First-principles data

Calculations on the (10-10) surface of ZrOsAs in P-62m (17.0 Å film) with PBEsol yield an E_vac − E_F of 3.78 eV.
With r2SCAN+SOC, we obtain for the (10-10) surface of Sc3Rh2In3 in P-62m (6.4 Å film) an E_vac − E_F of 3.64 eV.
Calculations on a (100) film of Lu₂Ni₂In (t ≈ 7 Å, outermost Lu atoms replaced with Sc) with BEEF-vdW yield an E_vac − E_F of 3.60 eV.
With LDA, we obtain for the (101̄0) surface of trigonal palladium(II,IV) fluoride (PdF₃) in P321 (15.6-Å-thick slab) an E_vac − E_F of 8.14 eV.